trigonal Cd1 Cr1 F6 K1 (P-31c) by HSE06 -> sizes of the largest moments within atomic spheres (Cr) 2.44 μB
C11H18O4 (P-1) by r2SCAN+rVV10 -> distance to the next valence band 0.00 eV
rhombohedral Ag4 La1 Mg2 Y1 (R-3m) by r2SCAN -> resistivity times mean free path along worst axis 16.2 ×10⁻¹⁶ Ω m²
Ba2CaYTe4 (P2/m) by r2SCAN+rVV10 -> reflectance (450 nm) 25 %, reflectance (550 nm) 17 %, reflectance (633 nm) 14 %, reflectance (650 nm) 13 %
orthorhombic Al3 Fe2 La5 (Cmcm) by r2SCAN -> electrons per atom (filled shells, Al 3p) 2.2, band centre from the Fermi level (filled shells, Al 3p) -1.59 eV
orthorhombic Sb1 Ta5 (Cmmm) by r2SCAN -> absorption of a small sphere in water (400 to 700 nm) 12 μm²/μm³, absorption of a small sphere in water (700 to 1350 nm) 3.8 μm²/μm³
trigonal Mo1 O6 Ta2 (P-31m) by r2SCAN+U shifted to the HSE06 gap -> refractive index at long wavelengths 2.62, electronic permittivity 6.87, refractive index at 589 nm 2.46, birefringence at long wavelengths 0.469, birefringence at 589 nm 0.602, onset of direct absorption at 1 per μm 1.26 eV
tetragonal K3 O4 Ta1 (I-42m) by r2SCAN -> electron effective mass 0.60 electron masses
SrCu9Si4 (I4/mcm) by r2SCAN -> states at the Fermi level per eV per atom of its element (Sr 4d) 0.29, states at the Fermi level per eV per atom of its element (Cu 3d) 0.054, states at the Fermi level per eV per atom of its element (Si 3p) 0.20
monoclinic Nb2 O6 Y1 (C2/m) by r2SCAN -> plasma frequency 1.47 eV, rms Fermi velocity 2.62 ×10⁵ m/s, resistivity times mean free path 61.6 ×10⁻¹⁶ Ω m², lowest plasma frequency 0.09 eV, highest plasma frequency 2.54 eV, resistivity times mean free path along best axis 20.6 ×10⁻¹⁶ Ω m²
tetragonal F8 Na1 Rb2 U1 (I-4m2) by r2SCAN+U -> volume 17.5 Å³ per atom
hexagonal Gd1 Ni5 (P6/mmm) by r2SCAN -> states at the Fermi level 0.71 per eV per atom